Calculated properties

| crystal | symmetry | case | method | remark | result |
|---|---|---|---|---|---|
| CaGe4O9 | C2 | at 600 K | DFT-r2SCAN | - | median free path ℓ of the phonons that carry heat 11 nm; median group velocity of heat-carrying phonons 3.1 km s⁻¹; thermal-conductivity-weighted median phonon lifetime 3.0 ps |
| SnSbBS4 | P21, monoclinic | - | r2SCAN and r2SCAN+rVV10 | - | static dielectric constant 23.6 |
| barium platinate (BaPtO3) | P63mc, hexagonal | - | DFT-r2SCAN | - | powder d_eff 2.40 pm/V; largest second-harmonic generation d coefficient for all-parallel polarisations 3.53 pm/V; Miller's ratio 0.048 pm/V |
| Pb6S5 | C2/m, monoclinic | - | r2SCAN + spin-orbit coupling | The undoped crystal's own electrons and holes change the coefficient by 10 μV/K or more up to 10²⁰ per cm³ at 300 K, up to 10²⁰ at 600 K and up to 10²¹ at 900 K, and the second set's often at heavier doping and lower temperature too. Those values, of which some even have their sign reversed, hang on the overlap, and on giving electrons and holes the same relaxation time. r2SCAN can close a real gap. HSE06 gives these bands no gap | intrinsic σ/τ at room temperature 34 ×10¹⁸ per Ω m s; intrinsic σ/τ at 600 K 44 ×10¹⁸ per Ω m s; intrinsic σ/τ at 900 K 54 ×10¹⁸ per Ω m s |
| LaRu2As2 | I4/mmm | - | DFT-r2SCAN | - | pressure coefficient of the highest-frequency mode 2.1 cm-1/GPa; mode Grüneisen parameter of the highest-frequency phonon 0.76; γ_min for phonon modes with ω ≥ 50 cm-1 -0.7; volumetric elastic modulus 99 GPa |
| MoO2F2 | Cmcm | at 600 K | r2SCAN+rVV10 | - | cutoff frequency for 50% of the phonon heat transport 118 cm⁻¹; cutoff frequency for 90% of the phonon heat transport 912 cm⁻¹ |
| yttrium cobaltite (YCoO3) | Pnma, orthorhombic | - | r2SCAN+U | - | rms vibrational amplitude of O in the a direction at 298 K 0.068 Å; RMS atomic displacement (O, b axis, 298 K) 0.068 Å; rms displacement of O along c at 298 K 0.068 Å |
| MgScO(BO3) | Pnma | - | DFT-HSE06 | - | ion-clamped dielectric constant 3.13; refractive index 1.77; double refraction 0.023; below-gap reflectance 0.077; α_e 7.09 Å³ per formula unit |